Computed values

Crystal  Symmetry  Functional  Enthalpy of formation [eV atom⁻¹]
V5Cr4Ni  P4/mmm  DFT-r2SCAN  -0.01